When Mo–Cl bond cleavage in adsorbed MoCl on Mo(111), leaving Mo* and Cl* is calculated with rev-vdW-DF2 (remark: this method missed its lab check), the energy barrier for the surface reaction from the adsorbed initial state is 0.39 eV.
We ran optB88-vdW//rev-vdW-DF2 on the reaction Ti(N(CH3)2)3* → Ti(N(CH3)2)2* + N(CH3)2* on Al-terminated γ-TiAl(110) (remark: the same calculation in rev-vdW-DF2 missed its lab check; the program warned about an electronic state) and found that its energy barrier for the surface reaction from the adsorbed initial state is 1.03 eV.
When splitting of chemisorbed SiClF$_2$ into adsorbed SiF$_2$ and a chlorine adatom on Si-terminated CoSi$_2$(111) is calculated with optB88-vdW//rev-vdW-DF2 (remark: the same calculation in rev-vdW-DF2 missed its lab check), the energy barrier for the surface reaction from the adsorbed initial state is 0.45 eV.
When HCN* dissociation to CH* + N* at the (111) surface of rhodium is calculated with rev-vdW-DF2 (remark: this method missed its lab check), the energy barrier for the surface reaction from the adsorbed initial state is 0.85 eV and the apparent activation energy relative to the gas-phase reactant is -0.68 eV.
When the surface step cyclo[CH$_2$CH$_2$CH$_2$CH$_2$CH$_2$CH]* → cyclo[CH$_2$CH$_2$CH$_2$CH$_2$CHCH]* + H* on the Si-terminated C54-TiSi$_2$(111) surface is calculated with r²SCAN+rVV10//rev-vdW-DF2 (remark: the same calculation in rev-vdW-DF2 missed its lab check), the energy barrier for the surface reaction from the adsorbed initial state is 1.49 eV.
We ran rev-vdW-DF2 on the bond-breaking step that turns adsorbed Ir(C$_2$H$_5$)F$_5$ into adsorbed Ir(C$_2$H$_4$)F$_5$ plus hydrogen adatom on Al/Ir-terminated IrAl(110) (remark: this method missed its lab check; the path may rise further; only an estimate, as no saddle converged; further bonds break past the saddle) and found that its energy barrier for the surface reaction from the adsorbed initial state is 0.07 eV.
When the reaction SiClF2* → SiClF* + F* on Mo/Si-terminated tetragonal MoSi2(110) is calculated with rev-vdW-DF2 (remark: this method missed its lab check), the energy barrier for the surface reaction from the adsorbed initial state is 0.88 eV.
We ran optB88-vdW//rev-vdW-DF2 on the reaction CH3CH(CH3)CH(CH3)CH3* → CH3CH(CH3)C(CH3)CH3* + H* on Ru(10-15) (remark: the same calculation in rev-vdW-DF2 missed its lab check) and found that its energy barrier for the surface reaction from the adsorbed initial state is 0.57 eV and its apparent activation energy relative to the gas-phase reactant is -0.39 eV.
When CH$_3$CH(CH$_3$)OH* dissociation to CH$_3$CH(CH$_3$)O* + H* at the (110) surface of tungsten is calculated with r²SCAN+rVV10//rev-vdW-DF2 (remark: the same calculation in rev-vdW-DF2 missed its lab check), the energy barrier for the surface reaction from the adsorbed initial state is 0.27 eV and the apparent activation energy relative to the gas-phase reactant is -0.94 eV.
When NH$_2$* dissociation to NH* + H* at the (211) surface of iridium is calculated with RPBE//rev-vdW-DF2, the energy barrier for the surface reaction from the adsorbed initial state is 1.51 eV.
When Si(CH$_3$)(CHCH$_2$)(ads) → SiCHCH$_2$(ads) + CH$_3$(ads) on Cu(111) is calculated with r²SCAN+rVV10//rev-vdW-DF2 (remark: the same calculation in rev-vdW-DF2 missed its lab check), the energy barrier for the surface reaction from the adsorbed initial state is 1.32 eV.
When cyclo[CH(SiH$_3$)CHCHCHCH]* ⟶ (Cp)* + SiH$_3$* on NiSi(111) with mixed Ni/Si termination is calculated with RPBE//rev-vdW-DF2 (remark: a much lower path may exist; the saddle is mainly another motion than the bond's breaking), the energy barrier for the surface reaction from the adsorbed initial state is 1.67 eV and the apparent activation energy relative to the gas-phase reactant is 1.14 eV.